DFT results

According to r2SCAN+D3(BJ), monoclinic TiHf₂TaSe₈ in No. 12 has a DOS within ~0.4 eV of EF of 0.335 states/eV per atom.
According to PBEsol, orthorhombic Ti₃AuC in No. 63 has a DOS within ~0.4 eV of EF of 0.772 states/eV per atom.
At the AM05 level, mitrofanovite Pt3Te4 in R-3m shows a DOS within ~0.4 eV of EF of 0.343 states/eV per atom.
According to PBEsol, trigonal BaOsBiO₆ in No. 149 has a DOS within ~0.4 eV of EF of 0.403 states/eV per atom, a spin polarization P close to the Fermi level of 37.68 % and a maximum site-projected spin moment of 0.513 μ_B.
At the HSE06 level, a vanadium dopant on a tantalum site (site 4 of 5) in orthorhombic Ta₇Mo in No. 47 (1-in-28 replacement) shows a DOS within ~0.4 eV of EF of 0.909 states/eV per atom.
At the rSCAN level, a neutral Al vacancy (11-fold site) in ScFeAl5 in P4/mmm (28-atom cell) (remark: doubtful: the average over energy may be far from the value at the Fermi level itself, and can even change the other way) shows a DOS within ~0.4 eV of EF of 0.456 states/eV per atom.
According to r2SCAN, tetragonal RuPtCuAl₆ in No. 99 has a DOS within ~0.4 eV of EF of 0.371 states/eV per atom.
At the TM level, Nb5SiAs2 in I4/mcm shows a DOS within ~0.4 eV of EF of 0.546 states/eV per atom.
At the HSE06 level, Nb2RuIr9 in P4/mmm shows a DOS within ~0.4 eV of EF of 0.508 states/eV per atom.
According to r2SCAN, Ga substituting for Sn in Ni3Sn in P63/mmc (1 in 6) has a DOS within ~0.4 eV of EF of 0.852 states/eV per atom.
At the r2SCAN level, tetragonal Y₂PdPtGa₄Al₈ in No. 139 shows a DOS within ~0.4 eV of EF of 0.214 states/eV per atom and an excess enthalpy over a mechanical mixture of P4/mmm YPdGa₂Al₄ and P4/mmm YPtGa₂Al₄ of 1.265 meV per atom.
According to MS-B86bl, neutral interstitial hydrogen (Hᵢ) in cubic Ba₂TiNbO₆ in No. 225 (30-atom supercell) has a DOS within ~0.4 eV of EF of 0.252 states/eV per atom.
At the r2SCAN level, Ge substituting for Ga in Hf5Ga in Cmmm (1 in 6) shows a DOS within ~0.4 eV of EF of 0.948 states/eV per atom.
According to vdW-DF-cx, a chlorine dopant on a sulfur site (Cl_S) (site 2 of 2) in rhombohedral BaHf₄S₈ in No. 166 (1-in-16 replacement) has a DOS within ~0.4 eV of EF of 0.364 states/eV per atom.
According to PBEsol, orthorhombic RuWO₅ in No. 51 has a DOS within ~0.4 eV of EF of 0.259 states/eV per atom.
According to HSE06, a neutral magnesium monovacancy (V_Mg) (12-fold site) in hexagonal BaMg₂ in No. 194 (36-atom supercell) has a DOS within ~0.4 eV of EF of 0.687 states/eV per atom.
According to HSE06, a tantalum dopant on a scandium site (Ta_Sc) (next to 2 In, 2 Mg and 8 Sc) in tetragonal MgSc₆In in No. 123 (1-in-24 replacement) has a DOS within ~0.4 eV of EF of 0.983 states/eV per atom.
At the r2SCAN+SOC level, neutral interstitial carbon (Cᵢ) in trigonal TaTi₂C₂Si in No. 164 (48-atom supercell) shows a DOS within ~0.4 eV of EF of 0.266 states/eV per atom.
According to r2SCAN, P substituting for V (site 2 of 3) in Ba5V5O14 in P-3m1 (1 in 5) has a DOS within ~0.4 eV of EF of 0.153 states/eV per atom, a spin polarization P close to the Fermi level of 79.15 %, a total magnetic moment per cell of 5 μ_B and a maximum site-projected spin moment of 1.877 μ_B.
At the PBEsol+D3(BJ) level, a neutral Al-on-Ag antisite in Mg3Ag2Al7 in R-3m (48-atom cell) shows a DOS within ~0.4 eV of EF of 0.352 states/eV per atom.
According to PBEsol, an oxygen dopant on a nitrogen site (O_N) in cubic Y₄N₃ in No. 221 (1-in-24 replacement) (remark: doubtful) has a DOS within ~0.4 eV of EF of 0.343 states/eV per atom.
According to PBEsol, a copper dopant on an indium site (Cu_In) in rocksalt indium monotelluride (1-in-16 replacement) has a DOS within ~0.4 eV of EF of 0.394 states/eV per atom.
At the PBEsol level, Hf substituting for Sc in L12 ScIr3 in Pm-3m (1 in 8) shows a DOS within ~0.4 eV of EF of 0.904 states/eV per atom.
At the PBEsol level, trigonal Zr₂S in No. 164 shows a DOS within ~0.4 eV of EF of 0.560 states/eV per atom.